Simulation summary

[DD-PBE0] chalcopyrite-type CuPN2, -2.4% uniaxial strain along [001]: calculated direct band gap = 3.552 eV, optical transition energy (median) = 9.880 eV
[PBEsol0] chalcopyrite LiInTe2 (space group I-42d): calculated direct band gap = 2.774 eV [experiment: band gap 1.5 eV (tetragonal, direct)]
[evGW0@r2SCAN] ordered Mg0.25Hg0.75S (space group R3m), +0.8% biaxial strain in the (0001) plane: calculated direct band gap = 0.770 eV
[revPBE0] Hg4CdZnS2Se4 (space group Cm), +1.5% biaxial strain in the (100) plane: calculated direct band gap = 1.217 eV
[DFT-PBEsol] gold vanadium fluoride AuVF6 (space group R-3), +3% uniaxial strain along [0001], other dimensions held: calculated direct band gap = 0.736 eV
[DFT-HSE06] beryllium lead sulfide BePb3S4 (space group I-42m): calculated direct band gap = 0.849 eV, harmonic mean of the directional hole effective masses = 0.461 m_e
[DFT-HSE06] CsKZn2P2 (space group P-3m1): calculated direct band gap = 1.515 eV, harmonic mean of the directional hole effective masses = 0.234 m_e
[revM06] LaH2Br (space group R-3m): calculated direct band gap = 5.436 eV
[GW (G0W0@HSE06)] strontium titanium oxide SrTi3O7 (space group P21/m), -1% uniaxial strain along [100]: calculated direct band gap = 5.048 eV
[DFT-PBEsol] indium copper titanium chloride InCuTiCl6 (space group P312), +0.75% biaxial strain in the (0001) plane: calculated direct band gap = 0.367 eV
[AM05] Cd8SSe7 (space group P3m1): calculated direct band gap = 0.738 eV
[PBEsol+U] NaAgZnSnS4 (space group I-4), +3% biaxial strain in the (100) plane: calculated direct band gap = 0.881 eV